DFT results

hybrid DFT (HSE06) run on oxygen-vacancy–hydrogen complex near the interface of an amorphous HfO₂ film on amorphous SiO₂, 2.0 Å from interface 1 on the amorphous HfO₂ side (remark: one site in one model; the defect moves or rebonds away from this site; a lower structure may be missing; the passivant doesn't stay bonded at the defect; a nearby site is lower; a lower state of another sort isn't counted; includes a wider rearrangement of the stack; not checked against measurements) finished: binding energy versus interstitial H 3.8 Å into amorphous HfO₂, positive if bound, p-type limit with EF at the a-HfO₂ VBM = -1.21 eV